Computed values

Task: estimate the r²SCAN+rVV10 result for AuSbTeSe [P3m1].
Answer: magnetic moment per atom 0.00 μB per atom

Q: What does DFT (r2SCAN) give for intermetallic TiTaCr [Cmcm]?
A: The magnetic moment per atom is 0.00 μB per atom.

Task: estimate the r²SCAN+U result for lithium vanadium fluoride (LiV2F6) [P321].
Answer: magnetic moment per atom 0.56 μB per atom

Task: estimate the DFT (r2SCAN) result for YSbO4 [P2/c].
Answer: magnetic moment per atom 0.00 μB per atom